{"formula": "the aqueous equilibrium [Zn(H2O)6]²⁺ + C4H13N3 ⇌ [Zn(C4H13N3)(H2O)3]²⁺ + 3 H2O", "case": "ligand, in any protonation state: diethylenetriamine", "xc": "ωB97M-V/SMD//B3LYP-D4 with no outer waters", "remark": "this method missed its lab check; the method's mean absolute error on like measurements is 9.3 log units", "log10 of the stability constant at 25 °C": 17.6, "standard Gibbs energy of reaction (Δ_rG°) at 25 °C [kJ/mol]": -100.7}
{"formula": "protolytic elimination of CH4 from Ga(CH3O)(CH3)2 + CH3OH to form Ga(CH3O)2(CH3) in the gas phase", "xc": "PBE0-D3(BJ)//ωB97X-D3(BJ)", "remark": "the same calculation in ωB97M-V missed its lab check on activation energies", "enthalpy of the singlet transition state relative to the separated reactants at 298 K [kJ/mol]": 42.0}
{"formula": "lithium and aluminum co-doped zinc blende ZnO, 8.33 at.% Li and 8.33 at.% Al on the cation sublattice", "case": "zero pressure, one Zn40Li4Al4O48 SQS", "xc": "HSE06 on r2SCAN+rVV10 geometries", "remark": "not checked against measurements", "total energy difference with respect to the wurtzite phase [meV per formula unit]": 2.4}
{"formula": "am-Ga2O3", "case": "O atom (bonded to 3 Ga; 2.78 Å from the defect) at an O vacancy (charge 0; the missing O was bonded to 2 Ga; nearest metals Ga at 1.4 Å, Ga at 1.6 Å, Ga at 2.7 Å, Ga at 3.6 Å and Ga at 3.6 Å)", "xc": "r²SCAN", "remark": "such values missed their lab check; a learned potential made the glass", "¹⁷O quadrupole coupling C_Q (eQV_zz/h) [MHz]": 6.60, "electric field gradient asymmetry parameter": 0.21}
{"formula": "molecular O2 at an interstitial site in a-Ga-Zn-O (Ga:Zn atomic ratio 1:2)", "case": "charge 0, as a triplet O2 molecule, with O bonded to Zn at 2.46 Å, and O bonded to Zn at 2.36 Å", "xc": "r²SCAN", "remark": "a learned potential made the glass", "d_O–O [angstrom]": 1.218, "highest local vibrational mode frequency of the defect (harmonic, frozen host) [1/cm]": 1488, "average Bader charge of those O atoms [e]": -0.08}
{"formula": "amorphous indium gallium oxide with an atomic In:Ga ratio of 3:1", "case": "O atom (bonded to 4 In; 2.61 Å from the defect) at two interstitial H from a split H2 (charge 0; as one H on metal and a hydroxyl; the metals nearest to either H are In at 1.9 Å, In at 2.4 Å, Ga at 2.4 Å, In at 2.5 Å and In at 2.9 Å)", "xc": "LAK on r2SCAN geometries", "remark": "such values missed their lab check; a learned potential made the glass", "¹⁷O quadrupole coupling C_Q (eQV_zz/h) [MHz]": -1.69}
{"formula": "MoO2F2 + SiCl3 → MoO2F + SiCl3F (abstraction, gas phase)", "xc": "r2SCAN-D4//ωB97X-D3(BJ)", "remark": "the same calculation in ωB97M-V missed its lab check on activation energies", "enthalpy of activation at 298 K (doublet pathway, from separated reactants) [kJ/mol]": 2.2}
{"formula": "cubic diamond (C)", "case": "C–Be defect pair (C_i–Be_C), charge -1, spin 1/2, about C1 symmetry, nucleus: C with 4 C at 1.45 to 1.58 Å, 2.15 Å from the atom with the most spin", "xc": "r2SCAN on HSE06 geometries", "remark": "this charge is never the stable one", "N↑ − N↓ in the atom's Voronoi cell [electrons]": 0.045}
{"formula": "transition state of neutral hydrolysis of the Ga-N bond in GaCl2(H2O)-NHGa(OH)2(H2O) (GaN cluster) in aqueous solution", "case": "3 further explicit waters, in pure water, hydrolysis; at this point: Ga-N breaks", "xc": "ωB97M-V/SMD//B3LYP-D4", "Ga-N WBO (bond to leaving group)": 0.07, "partial charge on the central Ga from IAO population analysis [e]": 1.05, "leaving-nitrogen IAO charge [e]": -0.99}
{"formula": "[Zn(C6H5N3)(H2O)5]²⁺ + C6H5N3 ⇌ [Zn(C6H5N3)2(H2O)4]²⁺ + H2O in water", "case": "ligand, in any protonation state: benzotriazole", "xc": "ωB97M-V/SMD//B3LYP-D4 with 12 explicit outer waters", "remark": "this method missed its lab check; the method's mean absolute error on like measurements is 2.5 log units; a structure keeps a stray imaginary mode", "log10 of the stability constant at 25 °C": 3.9, "standard Gibbs energy of reaction (Δ_rG°) at 25 °C [kJ/mol]": -22.2}
{"formula": "amorphous In-Ga oxide (In:Ga = 2:1)", "case": "O atom (bonded to 4 In; 2.89 Å from the defect) at interstitial H (charge -1; as a hydroxyl; nearest metals In at 2.4 Å, Ga at 2.4 Å, In at 2.6 Å, In at 2.6 Å and In at 3.1 Å)", "xc": "r²SCAN", "remark": "such values missed their lab check; a learned potential made the glass; metals trap two of the electrons, and in HSE06 such forms are almost never as stable as charge +1; includes a lasting rearrangement of the glass; the sign means little, as η is near 1", "¹⁷O quadrupole coupling C_Q (eQV_zz/h) [MHz]": 2.87, "electric field gradient asymmetry parameter": 0.95}
{"formula": "1:3 reaction of gaseous MoBr4 and SiH3Cl yielding one formula unit of solid MoSi2 plus SiBr4(g), 3 H2(g) and 3 HCl(g)", "xc": "RPBE//rev-vdW-DF2", "remark": "this method missed its lab check, putting depositions too far uphill", "electronic energy of reaction [eV]": -0.94, "reaction free energy ΔG(T = 200 °C, p_i = 1 bar for each gas) [eV]": -2.30, "reaction free energy ΔG(T = 300 °C, p_i = 1 bar for each gas) [eV]": -2.55, "reaction free energy ΔG(T = 400 °C, p_i = 1 bar for each gas) [eV]": -2.81}
{"formula": "amorphous Ga-Zn oxide (Ga:Zn = 2:1)", "case": "O atom (bonded to 2 Ga and 1 Zn; to 2 Ga and 2 Zn without the defect; 3.72 Å from the defect) at an O vacancy (charge +2; the missing O was bonded to 2 Ga and 1 Zn; nearest metals Zn at 2.4 Å, Ga at 2.5 Å, Ga at 2.8 Å, Ga at 2.9 Å and Zn at 3.3 Å)", "xc": "r²SCAN", "remark": "not checked against measurements; a learned potential made the glass; without the cell's charged background, about 0.2 eV higher per unit of positive charge; with the core hole its sign may differ", "O 1s binding energy shift without final-state effects, relative to the O average in the defect-free film [eV]": 0.67, "initial-state chemical shift of the O 1s XPS binding energy from the same atom's defect-free value [eV]": 0.39}
{"formula": "non-crystalline In–Ga–Zn oxide with [In]:[Ga]:[Zn] = 5:1:6", "case": "Zn atom (bonded to 4 O; to 5 O without the defect; 3.08 Å from the defect) at an O vacancy holding two H (charge +2; as one H on metal and a hydroxyl; the missing O was bonded to 4 Zn; nearest metals Zn at 1.9 Å, Zn at 1.9 Å, Zn at 2.0 Å, Zn at 2.0 Å and Ga at 3.6 Å)", "xc": "r²SCAN", "remark": "not checked against measurements; a learned potential made the glass; without the cell's charged background, about 0.2 eV higher per unit of positive charge; with the core hole its sign may differ", "Zn 1s binding energy shift without final-state effects, relative to the Zn average in the defect-free film [eV]": 0.42, "initial-state chemical shift of the Zn 1s XPS binding energy from the same atom's defect-free value [eV]": 0.39}
{"formula": "Bi migration along the fcc Ir Σ11 (113)[1-10] symmetric tilt GB", "xc": "RPBE", "remark": "the same calculation in r2SCAN missed its lab check", "energy barrier for migration along [1-10] of the pair formed by Bi on an Ir site and an Ir vacancy [eV]": 2.57, "energy barrier for migration along [33-2] of the pair formed by Bi on an Ir site and an Ir vacancy [eV]": 3.31}
{"formula": "non-crystalline In–Ga–Zn oxide with [In]:[Ga]:[Zn] = 10:1:1", "case": "O atom (neighbours In at 2.07 Å (which has 6 O), In at 2.08 Å (6 O), In at 2.09 Å (6 O)), no defects, quench #6, broadening = 1 eV, energy calibrated to expt. ZnO peak", "xc": "r2SCAN with half a core hole", "remark": "not checked against measurements; a learned potential made the glass", "O K-edge absorption cross section at the 1st of 3 peaks [Mb]": 1.19, "cross section at the 2nd of 3 maxima in the O K-edge NEXAFS [Mb]": 1.11, "O K-edge XANES peak cross-section (peak 3 of 3) [Mb]": 0.34}
{"formula": "amorphous gallium zinc oxide with an atomic Ga:Zn ratio of 1:1", "case": "Zn atom (bonded to 4 O; 3.73 Å from the defect) at an O vacancy with one H 2.2 Å away (charge -1; as H on metal; the missing O was bonded to 2 Ga and 2 Zn; the metals nearest to the vacant site are Ga at 1.4 Å, Ga at 1.6 Å, Zn at 2.1 Å, Zn at 2.6 Å and Zn at 2.7 Å)", "xc": "r²SCAN", "remark": "not checked against measurements; a learned potential made the glass; metals trap two of the electrons; without the cell's charged background, about 0.2 eV higher per unit of positive charge; with the core hole its sign may differ", "Zn 1s binding energy shift without final-state effects, relative to the Zn average in the defect-free film [eV]": -0.05, "initial-state chemical shift of the Zn 1s XPS binding energy from the same atom's defect-free value [eV]": -0.10}
{"formula": "rearranged amorphous Si3N4 with F and NH", "case": "recoil ejection of Si from the surface, Si bonded to 4 N atoms of the slab and 1.73 Å lower than the highest atom, initial velocity along the outward normal, 1.16 nm² supercell, T = 0 K", "xc": "r2SCAN+rVV10 on r2SCAN geometries", "remark": "not checked against measurements; a learned potential made the glass", "vertical dissociation energy for removing a neutral silicon atom at fixed geometry [eV]": 15.03}
{"formula": "a-SiO2 (4.1 OH/nm²)", "case": "etch step (*O)SiF3 + CHF3(g) → *OCHF2 + SiF4(g) (CHF3 breaking the last Si-O back bond; once the site has reacted with 2 HF), Si site, reactant r(Si-F) = 1.56, 1.57, 1.57 Å and r(Si-O) = 1.60 Å, rupture of the 1.60 Å bond, A_cell = 1.45 nm²", "xc": "r2SCAN+rVV10", "remark": "one patch of a glass that a learned potential made; one site of one small amorphous model; the saddle may be that of another motion; the surface is metastable, as it has a lower form; charges from the smooth valence density", "Bader effective charge of the reacting Si atom at the reaction's saddle point [e]": 3.30, "Bader effective charge of the reacting O atom at the reaction's saddle point [e]": -1.57, "Bader effective charge of the reacting C atom at the reaction's saddle point [e]": 1.69, "Bader effective charge of the reacting F atom at the reaction's saddle point [e]": -0.84}
{"formula": "SiH2CH3 adsorbed on Ni/Si-terminated NiSi(111) precovered with 1.9 (EtCp) per nm²", "case": "1.54 nm² cell", "xc": "optB88-vdW//rev-vdW-DF2", "remark": "the same calculation in rev-vdW-DF2 missed its lab check on clean surfaces; the clean surface's cell may differ in width", "change in adsorption energy relative to the clean surface (positive = weaker binding) [eV]": -0.03}
{"formula": "CdF2 (111) surface", "case": "reaction Cd(HCOO)2* → Cd vacancy + Cd(HCOO)2(g) at a top Cd atom (originally bonded to 7 F), surface unit cell of 1.50 nm²", "xc": "RPBE//r2SCAN+rVV10", "remark": "not checked against measurements; a state may be metastable", "energy cost of releasing the etch product from the surface into the gas phase [eV]": 1.51}
{"formula": "the reaction AlH3(N(CH3)3)* → AlH3* + N(CH3)3* on Rh(111) precovered with 1.3 hfac per nm²", "case": "1.57 nm² cell, hfac: hexafluoroacetylacetonate", "xc": "optB88-vdW//rev-vdW-DF2", "remark": "the same calculation in rev-vdW-DF2 missed its lab check on clean surfaces' barriers; it may split as it lands; only an estimate, as no saddle converged", "E_TS − E_IS, with the adsorbed reactant as initial state [eV]": 2.78}
{"formula": "bare Si0.5Ge0.5(100) slab with surface dimers buckled in a p(2 × 2) pattern", "case": "C atom (bonded to 3 H and Si; one of 3 alike) of intact adsorbed SiMe3(NMe2), adsorption density 0.82 nm⁻²", "xc": "PBEsol ΔSCF on r2SCAN+rVV10 geometries", "remark": "not checked against measurements; one random arrangement of the alloy", "binding-energy offset of the C 1s XPS peak from that of C bonded to 3 H and one Si in gas-phase N-(trimethylsilyl)dimethylamine [eV]": -0.16}
{"formula": "monoclinic ZrO2", "case": "N–C defect pair (NO–CO), charge +2, spin 1/2, on the O site with 3 Zr at a mean 2.09 Å and the O site with 3 Zr at a mean 2.09 Å, about C1 symmetry, nucleus: Zr with 5 O at 2.06 to 2.18 Å, 1 N at 2.28 Å and 1 C at 2.29 Å, 2.29 Å from the atom with the most spin", "xc": "PBEsol on HSE06 geometries", "remark": "not checked against measurements", "C_Q(⁹¹Zr) [MHz]": 31.8}